compound; space group; system; functional; remark; result; experiment
BaZnInGa2; Imm2; -; DFT-r2SCAN; -; bulk resistivity at room temperature 21.7 μΩ-cm; -
Sr2Ir; Fm-3m; -; BLYP; -; electronic DOS in a window of about ±0.4 eV centered on the Fermi energy 0.684 states/eV per atom; -
NiCoO2; R-3m; on the lattice of PtCoO2; DFT-r2SCAN; -; "average distance from each atom to its closest neighbor 1.929 Å; average nearest-neighbor distance at the 2-coordinate Ni site 1.939 Å"; -
YGaAl2N4; P-42m; on the lattice of InGaAl2N4; AM05; -; harmonic average of the effective mass of holes over crystal directions 1.905 m_e; -
LaYInCd; F-43m; -; DFT (LDA); -; volume per atom 26.4 Å^3/atom; -
CaAg2S2; I41/amd; -; DFT-PBEsol; -; calculated electronic band gap 1.61 eV; -
ordered Mo0.5W1.5Ta; P4/mmm; -; OFR2; -; electronic DOS in a window of about ±0.2 eV centered on the Fermi energy 0.432 states/eV per atom; -
Mg2CoZn2Hg; C2/m; -; DFT-HSE06; -; electronic DOS in a window of about ±0.2 eV centered on the Fermi energy 0.371 states/eV per atom; -
Ti2PtS4Se2; P3m1; -; rVV10; -; electronic DOS in a window of about ±0.2 eV centered on the Fermi energy 0.254 states/eV per atom; -
InSe; C2/m; -; rVV10; -; E_form -0.46 eV per atom; InSe (phase not stated): formation enthalpy = -28 kcal/mol, or -0.607 eV/atom (298 K)
FrCs3Br4; Cmmm; -; HSEsol; -; volume per atom 47.5 Å^3/atom; -
BaCdBiBr; R-3m; -; DFT-PBEsol; -; bulk modulus B 31 GPa; -
SrAu2GaSn; Imm2; -; optB88-vdW; -; E_form -0.53 eV per atom; -
Ba2Rh; P-3m1; -; DFT (LDA); -; volume per atom 37.5 Å^3/atom; -
LiNbO3-type zinc metagermanate; R3c; -; SCAN0; -; calculated electronic band gap 4.76 eV; -
Al4NPAs2; Amm2; -; DFT-PBEsol; -; volume per atom 18.5 Å^3/atom; -
PdNiSn; P4/nmm; -; DFT (LDA); -; E_form -0.36 eV per atom; -
CaPdAuGa; R3m; -; DFT-r2SCAN; -; calculated electronic band gap 0.00 eV; -
LaAuSb; P63mc; -; N12; doubtful: it relaxed to a cell whose proportions differ from the given one's by over 8%; E_form -0.90 eV per atom; -
GaPS2Se2; P1; -; PET-OMAD-S (machine-learned potential); -; volume per atom 23.8 Å^3/atom; -
ordered Ge0.75Si0.25; P3m1; -1% biaxial strain parallel to (0001); DFT-r2SCAN; -; "strain-induced change in total energy 3.065 meV atom⁻¹; average in-plane stress (σxx + σyy)/2 (tensile > 0) -2.129 GPa"; -
LaAuO2; R-3m; -; DFT-r2SCAN; -; "a-axis lattice constant 3.882 Å; cell length c 17.83 Å; ρ 7.875 g/cm³; average distance from each atom to its closest neighbor 2.112 Å; d_min(La–first shell) 2.442 Å; maximum first-shell La–neighbour separation r_max 2.442 Å"; -
CClN; Pmmn; at 6 GPa; PET-OMAD-S+D3(BJ) (machine-learned potential); -; lowest optical-branch frequency at the BZ center (negative for an imaginary mode) 124.7 cm^-1; -
MgAl2B6; R-3m; -; DFT-HSE06; doubtful: it includes the strain energy of another functional's geometry; E_mix (ref. AlB2 and MgB2, both P6/mmm) -43.74 meV atom⁻¹; -
TiZr4S3Se7; P3m1; -; optB88-vdW; -; volume per atom 24.5 Å^3/atom; -
GeSSe; I212121; -; GLLB-SC; -; effective mass of electrons 0.74 m_e; -
MgAg2SnS4; I-4; -; vdW-DF-cx; -; effective mass of electrons 0.15 m_e; -
InB2N2P; I-4m2; -; DFT-r2SCAN; doubtful: the gap is so narrow that the bands may be inverted; harmonic average of the effective mass of holes over crystal directions 0.256 m_e; -
CsKPdH2; I4mm; -; DFT-PBEsol; without LO-TO splitting; ω_max(Γ) 1716 cm^-1; -
LiYCl4; C2/m; -; PET-MAD-S 1.6+D3(BJ) (machine-learned potential); -; bulk modulus B 18 GPa; -
Mg2CdHg4S7; R3m; -; DFT-HSE06; -; calculated electronic band gap 1.12 eV; -
Mo4AuC2As; P-6m2; -; DFT-PBEsol; -; "C33 339.5 GPa; C44 63.67 GPa; Poisson's ratio from the Hill-averaged bulk and shear moduli 0.357; longitudinal sound velocity vl (polycrystalline) 5.606 km/s; polycrystalline transverse sound velocity 2.645 km/s; Debye temperature from elastic constants 373.1 K"; -